Crystal  Symmetry  System  Method  Remark  Result
B3 magnesium sulfide  -  point defect P$_{\mathrm{S}}$  r²SCAN with HSE06 band edges  -  transition level above valence band (+3/+1) 0.68 eV; transition level below conduction band (+3/+1) 3.84 eV
As$_4$GeNa$_8$  Fd-3m, no. 227  point defect Va$_{\mathrm{As}}$  DFT-HSE06  -  transition level above valence band (+2/+1) 0.12 eV; transition level below conduction band (+2/+1) 0.58 eV; transition level above valence band (+1/0) 0.68 eV; transition level below conduction band (+1/0) 0.02 eV
zirconia  Pca2$_1$, no. 29  point defect B$_{\mathrm{Zr}}$  r²SCAN with HSE06 band edges  -  transition level above valence band (+3/+2) 0.52 eV; transition level below conduction band (+3/+2) 4.97 eV
orthorhombic perovskite calcium zirconium sulfide  -  point defect Zr$_{\mathrm{i}}$  DFT-HSE06  further charges may be stable  transition level above valence band (+4/+3) 1.50 eV; transition level below conduction band (+4/+3) 0.53 eV; transition level above valence band (+3/+2) 1.70 eV; transition level below conduction band (+3/+2) 0.33 eV; transition level above valence band (+2/+1) 1.92 eV; transition level below conduction band (+2/+1) 0.11 eV
indium gallium zinc oxide  R3m, no. 160  point defect Re$_{\mathrm{Zn}}$  r²SCAN with HSE06 band edges  -  transition level above valence band (+4/+3) 1.25 eV; transition level below conduction band (+4/+3) 1.75 eV; transition level above valence band (+3/+2) 2.75 eV; transition level below conduction band (+3/+2) 0.26 eV
Ba$_2$CaO$_6$U  C2/m, no. 12  point defect Va$_{\mathrm{U}}$  r²SCAN with HSE06 band edges  further charges may be stable  transition level above valence band (+4/+3) 0.40 eV
perovskite SrHfS3  Pnma  interstitial Hf  DD-RSH-CAM  further charges may be stable  transition level above valence band (+4/+3) 1.99 eV; transition level below conduction band (+4/+3) 0.60 eV; transition level above valence band (+3/+2) 2.20 eV; transition level below conduction band (+3/+2) 0.38 eV; transition level above valence band (+2/+1) 2.41 eV; transition level below conduction band (+2/+1) 0.18 eV
monoclinic hafnium oxide  -  Ba$_{\mathrm{Hf}}$–C$_{\mathrm{O}}$ complex  DFT-HSE06  -  transition level above valence band (+2/+1) 3.30 eV; transition level below conduction band (+2/+1) 2.42 eV